Calculated properties

When a single Si adatom on Rh(110) is calculated with transition-state theory on r2SCAN+rVV10 with PBEsol's prefactor (remark: this method missed its lab check on barriers; the slab's magnetism may be an artefact), the jump rate per path along the easiest diffusion direction at 25 °C is 1e+09 s⁻¹, the jump rate per path along the easiest diffusion direction at 100 °C is 5.1e+09 s⁻¹, the jump rate per path along the easiest diffusion direction at 250 °C is 3.2e+10 s⁻¹ and the jump rate per path along the easiest diffusion direction at 400 °C is 8.8e+10 s⁻¹.
We ran r2SCAN molecular dynamics on one impact of a neutral 25 eV Ar atom on hydroxylated monoclinic HfO2(-111), with 2.3 terminal OH and 2.3 bridging OH per nm², after adding 6.1 HF per nm² (incident along the normal, aimed at a point 0.1 Å from the highest Hf atom, on a line that passes 1.56 Å from H 0.9 Å above the top and 1.62 Å from H 0.8 Å above the top, slab at 0 K, depths below the host's highest atom, negative above it) (remark: one trajectory, not a mean) and found that its distance between the projectile and the closest atom at time 42.8 fs is 2.31 angstrom, its distance between the projectile and the closest atom at time 58.7 fs is 2.15 angstrom, its distance between the projectile and the closest atom at time 96.1 fs is 2.34 angstrom, its distance between the projectile and the closest atom at time 160.9 fs is 2.22 angstrom, its distance between the projectile and the closest atom at time 282.1 fs is 3.50 angstrom and its distance between the projectile and the closest atom at time 362.7 fs is 3.22 angstrom.
We ran r2SCAN+rVV10 on a surface Cu atom (bonded to H and 7 Cu; 0.1 Å above the adsorbate-free surface's top heavy atom) beside the adsorbed product of the step SiH4 → SiH3* + H* on clean Cu(110) (coverage 0.93 per nm²) (remark: the product may have lower forms) and found that its copper–hydrogen bond length is 1.63 angstrom, its length of the shortest copper–copper bond is 2.45 angstrom and its Cu-Cu bond length (max) is 2.53 angstrom.
When the reaction MoOCl4* → MoCl4* + O* on Si-terminated tetragonal MoSi2(112) precovered with 6.5 CH3 per nm² (1.24 nm² cell) is calculated with harmonic transition-state theory on r2SCAN+rVV10//rev-vdW-DF2 (remark: the same calculation in rev-vdW-DF2 missed its lab check on clean surfaces' barriers; the surface itself rearranges; the layer rearranges into a higher form than its reference, and a lower one may exist; an adsorbed state may be short-lived; the layer has a lower arrangement that the search missed; the saddle has no imaginary mode on a rigid slab; may include a further rebuilding of the surface; may be too fast, as any rise to the separated fragments isn't counted), the log10 of the forward rate coefficient in s⁻¹ at 200 °C is -2.3, the log10 of the forward rate coefficient in s⁻¹ at 300 °C is 0.5 and the log10 of the forward rate coefficient in s⁻¹ at 400 °C is 2.4.